formula, symmetry, system, theory, remark, result
InGa₃Al₄N₂P₆, #8, -, optB88-vdW, doubtful: it includes the strain energy of another functional's geometry, formation energy -0.4 eV per atom
Nb3VAu2, P1, -, PBEsol, -, volume 16 Å³ per atom
Fr₂NiF₆, #225, -, r2SCAN, -, volume 21 Å³ per atom
molybdenum diphosphide (MoP₂), #12, -2.4% uniaxial strain along [001], HSE06, -, volume 14 Å³ per atom